Simulation summary

| compound | space group | case | functional | max. principal κ_L (300 K, BTE, r2SCAN) [W/mK] | average LTC at 300 K excluding isotope scattering, from r2SCAN Boltzmann transport calculations [W/mK] | four-phonon (4ph) share of scattering among the phonons responsible for heat transport at 300 K from the Peierls–Boltzmann equation in r2SCAN [%] | mean free path above which phonons carry half of the heat at 300 K (Boltzmann transport, r²SCAN) [nm] | κ_ph,a (300 K, r2SCAN BTE) [W/mK] | lattice thermal cond. κ_latt ∥ b (T = 300 K, r2SCAN, Boltzmann eq.) [W/mK] |
|---|---|---|---|---|---|---|---|---|---|
| tetragonal LiBe2GaTe4 | I-42m, #121 | temperature: 300 | r²SCAN | 14.38 | 14.95 | 9.7 | 136.7 | 13.42 | 13.42 |